{"compound": "clean Mo(110) surface", "system": "surface Mo atom (bonded to H and 10 Mo, and to C of the adsorbate; level with the adsorbate-free surface's top heavy atom; one of 2 alike) beside the adsorbed product of the step NMe2* → MeN=CH2* + H* (earlier: NMe2 is adsorbed alone), θ = 0.89 nm⁻²", "method": "r2SCAN on r2SCAN+rVV10 geometries", "remark": "the product may have lower forms", "Bader charge on Mo in the ground state [e]": 0.15, "Mo Bader charge (core-hole state, incl. hole charge) [e]": -0.29, "range of initial-state Mo 3d5/2 core-level shifts among like atoms (max − min) [eV]": 0.12}